At the r²SCAN+rVV10 level, a surface Ti atom (bonded to 7 Si, and to O and C of the adsorbate; level with the adsorbate-free surface's top heavy atom) beside intact adsorbed COS on clean C54 TiSi2(001) surface (coverage 0.64 per nm²) (remark: the thin slab distorts; the surface is metastable, as it has a lower form; partly dissociated, with a bond stretched by over 18%) shows a shortest Ti-Si bond distance of 2.56 Å, a distance from Ti to its farthest bonded Si neighbor of 3.03 Å, a distance from surface Ti to the bonded O atom of the adsorbate of 1.98 Å and a distance from surface Ti to the bonded C atom of the adsorbate of 2.20 Å.